DFT results

crystal	symmetry	system	method	result
ZrSi	Cmmm	-	LDA	mean density of states in a window of roughly ±0.2 eV centred on E<sub>F</sub> 0.463 states/eV per atom
ordered WGe<sub>0.5</sub>Si<sub>1.5</sub>	Amm2	-1.5% biaxial strain in the (001) plane	PBEsol	mean density of states in a window of roughly ±0.2 eV centred on E<sub>F</sub> 0.127 states/eV per atom; strain energy per atom 10.28 meV atom⁻¹; mean in-plane stress (negative in compression) -8.021 GPa